[LAK on r²SCAN geometries] amorphous InGaZnO4, O atom (bonded to 3 In and 1 Zn; to 3 In without the defect; 2.58 Å from the defect) at an O vacancy (charge +2; the missing O was bonded to 1 In, 1 Ga and 2 Zn; nearest metals Zn at 1.9 Å, Ga at 2.1 Å, Zn at 2.5 Å, In at 3.0 Å and Ga at 3.1 Å) (remark: such values missed their lab check; a learned potential made the glass): ¹⁷O quadrupolar coupling constant C_Q = 2.12 MHz